TaPd2 (Immm), (100) surface, 4.3 Å film by rev-vdW-DF2 → density of states within about 0.2 eV of the Fermi energy 0.968 states/eV per atom
intermetallic BaAu2GaAl(100) (P4/nmm), 6.9 Å thick by PBEsol (remark: doubtful) → density of states within about 0.2 eV of the Fermi energy 0.610 states/eV per atom
intermetallic RhPtCu2(11-20) (R3m), 6.6 Å thick by HSE06 (remark: doubtful) → density of states within about 0.2 eV of the Fermi energy 0.505 states/eV per atom
Ru2CuO6 (P42/mnm), (100) surface, 4.5 Å film by r2SCAN → density of states within about 0.2 eV of the Fermi energy 0.673 states/eV per atom
ruthenium iridium oxide (RuIrO4) (I41md), (110) surface plane, 8.9 Å thick by optB86b-vdW → density of states within about 0.2 eV of the Fermi energy 0.781 states/eV per atom
AlInAsSb(100) (Pmmn), 17.5 Å thick by LDA (remark: doubtful) → density of states within about 0.2 eV of the Fermi energy 0.358 states/eV per atom
MgLa2Ga2, (100) film, about 8 Å thick (on the ordered crystal's own axes), with Al for the outermost Ga by LDA → density of states within about 0.2 eV of the Fermi energy 1.358 states/eV per atom
iron gallium sulfide (Fe2Ga2S5) (P63/mmc), two-dimensional (2D) nanosheet, layer number N = 1 by r2SCAN+SOC (remark: not the ground state; doubtful: the cells may differ in a second way, such as a distortion that only some of them made, so their differences needn't come from the stated change) → density of states within about 0.2 eV of the Fermi energy 0.510 states/eV per atom